Calculated properties

Q: What does SevenNet-0 (machine-learned potential) give for magnesium gallium selenide (MgGa$_2$Se$_4$) (No. 111)?
A: The Hill-averaged shear modulus G$_H$ is 18.54 GPa, the VRH Young's modulus is 47.60 GPa, the elastic modulus C$_{11}$ is 58.31 GPa, the elastic modulus C$_{12}$ is 34.64 GPa, the elastic modulus C$_{13}$ is 26.49 GPa and the elastic modulus C$_{33}$ is 44.20 GPa.

Task: estimate the PET-MAD-S 1.6 (machine-learned potential) result for AlB2P2As (C2).
Answer: Hill-averaged shear modulus G$_H$ 91.57 GPa, VRH Young's modulus 217.9 GPa, polycrystalline Poisson's ratio ν (Hill average) 0.190, theoretical Vickers hardness (H$_v$, empirical model) 13.83 GPa, longitudinal sound speed in the polycrystalline material 8.322 km/s and shear sound speed (polycrystalline) 5.151 km/s

Task: estimate the MS0 result for a neutral phosphorus vacancy ($\mathrm{V_{P}}$) in PdMoP$_2$ (No. 194) (32-atom cell).
Answer: mean density of states in a window of roughly ±0.4 eV centred on E$_F$ 0.359 states/eV per atom

Q: What does DFT-HSE06 give for the (110) facet of Sr$_2$MgBi$_2$ (No. 36) (9.4 Å film)?
A: The calculated min. direct gap is 0.883 eV.

Task: estimate the DFT-r2SCAN result for Y$_2$ScInN (No. 123).
Answer: mean density of states in a window of roughly ±0.4 eV centred on E$_F$ 0.477 states/eV per atom

Task: estimate the DFT-HSE06 result for Ge substituting for Sb in LiTl2SbCl6 (C2/m) (1 in 4).
Answer: substitution energy 0.82 eV

Task: estimate the HSE12+SOC result for a chromium-on-molybdenum substitution ($\mathrm{Cr_{Mo}}$) in a sheet of molybdenum(IV) telluride (MoTe$_2$) (1 in 12).
Answer: electron affinity 3.72 eV

Task: estimate the HISS+SOC result for the (100) facet of Li$_2$SrSnSe$_4$ (No. 121) (7.0 Å film).
Answer: calculated min. direct gap 3.470 eV

Q: What does DFT-HSE06 give for the (100) surface of CdHg2S3 (Imm2) (6.2 Å film)?
A: The ionisation energy is 6.18 eV.

Q: What does MACE-MPA-0+D3(BJ) (machine-learned potential) give for Mo$_3$WSe$_4$S$_4$ (No. 8)?
A: The atomic volume is 19.1 A^3/atom.

Q: What does r2SCAN+D3(BJ) give for the (001) facet of zinc monoselenide (ZnSe) (No. 136) (12.0 Å film)?
A: The surface energy γ is 0.57 J m-2.
Experimentally, ZnSe (F-43m) has a surface energy of 0.6 J/m² ((110) face, fracture energy, fracture experiments).

Q: What does DFT-HSE06 give for Ag substituting for Mg (next to 3 Mg, 3 Pd and 1 Zn) in Mg6Pd2Zn (P-3m1) (1 in 24)?
A: The mean density of states in a window of roughly ±0.4 eV centred on E$_F$ is 0.251 states/eV per atom.